Computed values

formula, method, remark, "log₁₀(k_−1/s⁻¹), reverse step, per site with θ = 1 for each reacting adsorbate, T = 300 °C"
Mo(CH3)Cl3* + H* → MoCl3* + CH4* on Mo(110), harmonic transition-state theory on rev-vdW-DF2, "this method missed its lab check on barriers; probably too high; only an estimate, as no saddle converged; further bonds break past the saddle", 10.3